Calculated properties

Within SevenNet-l3i5+D3(BJ) (machine-learned potential), Ga4InAlN6 [#8] is found to have a K0 of 173 GPa.

khatyrkite (CuAl2) was studied in PBE, where its lattice constant a equals 6.057 angstrom and its cell length c equals 4.882 angstrom. In experiments on it, a = 6.063, c = 4.872 Å (CuAl2 type (tI12)).

Ge2Si2N4SO [#8] was studied in MACE-MPA-0 (machine-learned potential), where its shear sound speed (polycrystalline) equals 4.486 km/s and its Debye temperature from elastic constants equals 621.1 K.

the Ni3CoB2(110) surface [#42] (thickness t = 3.6 Å) was studied in PBEsol, where its density of electronic states g(E) within roughly 0.2 eV on either side of the Fermi level equals 0.961 states/eV per atom, its spin polarisation near the Fermi level equals -48.39 % and its largest on-site spin moment equals 1.204 Bohr magnetons.

Within PBE, a P substitutional on S (P_S) (next to 4 Cd) in ordered Cd0.6Hg0.4S0.6Se0.4 [#160] (1 out of 12) is found to have a lattice constant a of 4.275 angstrom, a cell length c of 52.71 angstrom, an average distance from the dopant site to its 4 nearest neighbors of 2.522 angstrom and a ΔV_atom/V_atom of -0.051 %.

Hg2AuPt9P2 [#65] (middle one of the dopant pairs) was studied in r2SCAN, where its shortest Au–Au distance equals 3.957 angstrom.

Within rigid-ion Morse (force field), the (11-20) surface of 2H-CuAlO2 [P63/mmc] (7.1 Å film) is found to have a specific surface energy of 1.49 J/m².

Within MACE-MPA-0+D3(BJ) (machine-learned potential), the (0001) surface of β-Ge3N4 [P63/m] (4.7 Å film) is found to have a specific surface energy of 2.01 J/m².

Within PBEsol, a neutral Br-site vacancy (V_Br) (site 1 of 3) in ZnNa2Br4 [#62] (28 atoms per supercell) is found to have a maximum host-atom displacement Δr_max of 0.203 angstrom.

Within PBE, the (010) surface of IrPtGe2 [Pmn21] (11.0 Å film) is found to have a density of electronic states g(E) within roughly 0.2 eV on either side of the Fermi level of 0.494 states/eV per atom.

Within PBE, a Zn substitutional on Pt (Zn_Pt) (6-fold site) in Pt5Ba [#191] (10% Zn doping) is found to have a lattice constant a of 5.622 angstrom, a cell length c of 4.310 angstrom, an average distance from the dopant site to its 6 nearest neighbors of 2.673 angstrom and a ΔV_atom/V_atom of -0.435 %.

tetrapalladium sulfide [#114] was studied in PBE, where its density of electronic states g(E) within roughly 0.4 eV on either side of the Fermi level equals 0.623 states/eV per atom.

Within PBE, rock-salt barium monoxide [#225] is found to have a polycrystalline longitudinal sound velocity of 4.538 km/s, a shear sound speed (polycrystalline) of 2.558 km/s and a Debye temperature from elastic constants of 301.8 K. As measured, it has a longitudinal speed of sound of 4.489 km/s (rock salt, 280 K, adiabatic, Hill average of single-crystal constants, ultrasonic pulse), a transverse speed of sound of 2.476 km/s (rock salt, 296 K, adiabatic, Hill average of single-crystal constants, ultrasonic pulse) and a Debye temperature of 291 K (NaCl type, from elastic constants).

C substituting for N (site 4 of 4) in Hf2TiN3 [P2/m] (1 in 12) was studied in PBE, where its lattice constant a equals 5.481 angstrom, its lattice constant b equals 3.164 angstrom, its cell length c equals 7.713 angstrom, its average distance from the dopant site to its 6 nearest neighbors equals 2.167 angstrom and its ΔV_atom/V_atom equals 0.662 %.

Within LDA, a sheet of CuGaI4 [C2/m] (1 layer) is found to have a formation energy per atom of -0.58 eV/atom.

The (001) surface of Co2CuAl [C2/c] (6.2 Å film) was studied in MACE-MPA-0 (machine-learned potential), where its specific surface energy equals 1.53 J/m².

Within PBEsol, a neutral Cs-site vacancy (V_Cs) (site 2 of 3) in ordered CsCl0.6Br0.4 [#65] (30-atom cell, μi = μi(pure element)) is found to have a formation energy of 4.57 eV.

Within PBE0, CdSbS2Br [#12] is found to have a calculated width of the largest electronic gap close to EF of 3.027 eV and a calculated HOMO-LUMO energy gap ΔEHL of 3.027 eV.

ordered Cs4.5K1.5InAs3 [#6] was studied in r²SCAN+D3(BJ)-ATM (remark: doubtful: it includes the strain energy of another functional's geometry), where its Cs6InAs3–K6InAs3 mixing energy (P21/m endmembers as reference) equals 15.98 meV/atom.

Within LDA, Mg4PbCaS6O24 [#147] is found to have a hole effective mass (harmonic mean over directions) of 4.517 m_e.

Within SCAN, ordered GaP0.25As0.25Sb0.5 [#156] is found to have a calculated HOMO-LUMO energy gap ΔEHL of 0.000 eV.

the GaNi2HfAs(100) surface [#107] (thickness t = 3.8 Å) was studied in MACE-MPA-0 (machine-learned potential), where its specific surface energy equals 1.36 J/m².

rutile vanadium dioxide [#136] was studied in PBEsol, where its density of electronic states g(E) within roughly 0.2 eV on either side of the Fermi level equals 0.507 states/eV per atom, its spin polarisation near the Fermi level equals 82.88 % and its largest on-site spin moment equals 1.016 Bohr magnetons.

Within PBEsol, ordered Zn0.25Hg0.75S0.5Te0.5 [#156] (remark: doubtful: the cell and its end members may not have kept one structure) is found to have a Zn2STe–Hg2STe mixing energy (P3m1 endmembers as reference) of 2.002 meV/atom.